CoFeHfB2 [I-4m2, No. 119]
functional: r2SCAN meta-GGA
site-projected magnetic moment of Fe: 2.20 Bohr magnetons
site-projected magnetic moment of Co: 0.99 Bohr magnetons
site-projected magnetic moment of B: -0.04 Bohr magnetons